{"compound": "monoclinic RbNaBeCl₄", "space_group": "P2₁/m, #11", "method": "r²SCAN+rVV10", "distance between the nearest beryllium and chlorine atoms [Å]": 2.00, "distance between the nearest sodium and chlorine atoms [Å]": 2.73, "distance between the nearest rubidium and chlorine atoms [Å]": 3.17}
{"compound": "monoclinic K₂Nb₃Cl₉", "space_group": "C2/m, #12", "method": "r²SCAN+rVV10", "mean K Bader volume [Å3]": 21.4, "mean Nb Bader volume [Å3]": 13.8, "mean Cl Bader volume [Å3]": 29.2}
{"compound": "triclinic C₁₄H₁₃N₃O₂S", "space_group": "P1̄, #2", "method": "r²SCAN+rVV10", "number of 2p electrons per carbon atom in filled states": 2.7, "centroid of the occupied C 2p PDOS (E_VBM = 0) [eV]": -5.22, "number of 1s electrons per hydrogen atom in filled states": 0.7, "centroid of the occupied H 1s PDOS (E_VBM = 0) [eV]": -5.49, "number of 2p electrons per oxygen atom in filled states": 4.4, "centroid of the occupied O 2p PDOS (E_VBM = 0) [eV]": -3.93}
{"compound": "orthorhombic BaMg₅Au₂", "space_group": "Immm, #71", "method": "r²SCAN", "bulk modulus [GPa]": 43}